| Crystal | Symmetry | Case | experimental value | Theory | Remark | Result |
|---|---|---|---|---|---|---|
| Hg<sub>2</sub>ZnTe<sub>3</sub> | Cc | temperature: 300 | - | GGA-PBEsol | without scattering by electrons | lattice thermal conductivity in its best direction at 300 K by the Boltzmann equation in PBEsol 1.37 W/(m K); mean lattice thermal conductivity with one isotope of each element at 300 K by the Boltzmann equation in PBEsol 1.29 W/(m K); lattice thermal conductivity along a at 300 K by the Boltzmann equation in PBEsol 1.36 W/(m K); lattice thermal conductivity along b at 300 K by the Boltzmann equation in PBEsol 1.16 W/(m K); lattice thermal conductivity along c at 300 K by the Boltzmann equation in PBEsol 1.32 W/(m K) |
| half-Heusler TiNiSn | - | temperature: 300, grain: 20 | thermal conductivity 7 W/(m K) (half-Heusler, 298 K, as cast, total) | GGA-PBEsol | - | lattice thermal conductivity in its best direction at 300 K by the Boltzmann equation in PBEsol 17.33 W/(m K); mean lattice thermal conductivity with one isotope of each element at 300 K by the Boltzmann equation in PBEsol 18.24 W/(m K); share of the heat-carrying phonons' scattering that is by four-phonon collisions at 300 K by the Boltzmann equation in PBEsol 3.6 %; free path beyond which half of the heat is carried at 300 K by the Boltzmann equation in PBEsol 96.6 nm; lattice thermal conductivity along a at 300 K by the Boltzmann equation in PBEsol 17.33 W/(m K); lattice thermal conductivity along b at 300 K by the Boltzmann equation in PBEsol 17.33 W/(m K) |
| Zn3BeS4 | R3m | temperature: 300 | - | GGA-PBEsol | - | lattice thermal conductivity in its best direction at 300 K by the Boltzmann equation in PBEsol 22.38 W/(m K); mean lattice thermal conductivity with one isotope of each element at 300 K by the Boltzmann equation in PBEsol 22.88 W/(m K); share of the heat-carrying phonons' scattering that is by four-phonon collisions at 300 K by the Boltzmann equation in PBEsol 13.9 %; free path beyond which half of the heat is carried at 300 K by the Boltzmann equation in PBEsol 204.8 nm; lattice thermal conductivity along a at 300 K by the Boltzmann equation in PBEsol 22.38 W/(m K); lattice thermal conductivity along b at 300 K by the Boltzmann equation in PBEsol 22.38 W/(m K) |
| Zn5SeS4 | I-4 | temperature: 300 | - | GGA-PBEsol | - | lattice thermal conductivity in its best direction at 300 K by the Boltzmann equation in PBEsol 24.22 W/(m K); mean lattice thermal conductivity with one isotope of each element at 300 K by the Boltzmann equation in PBEsol 25.44 W/(m K); share of the heat-carrying phonons' scattering that is by four-phonon collisions at 300 K by the Boltzmann equation in PBEsol 17.8 %; free path beyond which half of the heat is carried at 300 K by the Boltzmann equation in PBEsol 321.6 nm; lattice thermal conductivity along a at 300 K by the Boltzmann equation in PBEsol 24.22 W/(m K); lattice thermal conductivity along b at 300 K by the Boltzmann equation in PBEsol 24.22 W/(m K) |
| La<sub>2</sub>MgNiO<sub>6</sub> | R-3 | temperature: 300 | - | GGA-PBEsol | - | lattice thermal conductivity in its best direction at 300 K by the Boltzmann equation in PBEsol 2.49 W/(m K); mean lattice thermal conductivity with one isotope of each element at 300 K by the Boltzmann equation in PBEsol 2.20 W/(m K); share of the heat-carrying phonons' scattering that is by four-phonon collisions at 300 K by the Boltzmann equation in PBEsol 20.0 %; free path beyond which half of the heat is carried at 300 K by the Boltzmann equation in PBEsol 2.2 nm; lattice thermal conductivity along a at 300 K by the Boltzmann equation in PBEsol 2.02 W/(m K); lattice thermal conductivity along b at 300 K by the Boltzmann equation in PBEsol 2.02 W/(m K) |
| CsLiZnS2 | I-4m2 | temperature: 300, grain: 50 | - | GGA-PBEsol | - | lattice thermal conductivity in its best direction at 300 K by the Boltzmann equation in PBEsol 2.88 W/(m K); mean lattice thermal conductivity with one isotope of each element at 300 K by the Boltzmann equation in PBEsol 2.45 W/(m K); share of the heat-carrying phonons' scattering that is by four-phonon collisions at 300 K by the Boltzmann equation in PBEsol 17.0 %; free path beyond which half of the heat is carried at 300 K by the Boltzmann equation in PBEsol 14.7 nm; lattice thermal conductivity along a at 300 K by the Boltzmann equation in PBEsol 2.88 W/(m K); lattice thermal conductivity along b at 300 K by the Boltzmann equation in PBEsol 2.88 W/(m K) |
| ZnAl<sub>2</sub>Se<sub>2</sub>S<sub>2</sub> | C2 | temperature: 300 | - | GGA-PBEsol | - | lattice thermal conductivity in its best direction at 300 K by the Boltzmann equation in PBEsol 10.18 W/(m K); mean lattice thermal conductivity with one isotope of each element at 300 K by the Boltzmann equation in PBEsol 9.58 W/(m K); share of the heat-carrying phonons' scattering that is by four-phonon collisions at 300 K by the Boltzmann equation in PBEsol 7.0 %; free path beyond which half of the heat is carried at 300 K by the Boltzmann equation in PBEsol 126.5 nm; lattice thermal conductivity along a at 300 K by the Boltzmann equation in PBEsol 8.28 W/(m K); lattice thermal conductivity along b at 300 K by the Boltzmann equation in PBEsol 10.18 W/(m K) |
| SrGa<sub>4</sub>O<sub>7</sub> | C2/c | temperature: 300 | - | GGA-PBEsol | - | lattice thermal conductivity in its best direction at 300 K by the Boltzmann equation in PBEsol 4.97 W/(m K); mean lattice thermal conductivity with one isotope of each element at 300 K by the Boltzmann equation in PBEsol 3.83 W/(m K); share of the heat-carrying phonons' scattering that is by four-phonon collisions at 300 K by the Boltzmann equation in PBEsol 15.3 %; free path beyond which half of the heat is carried at 300 K by the Boltzmann equation in PBEsol 27.9 nm; lattice thermal conductivity along a at 300 K by the Boltzmann equation in PBEsol 3.44 W/(m K); lattice thermal conductivity along b at 300 K by the Boltzmann equation in PBEsol 3.05 W/(m K) |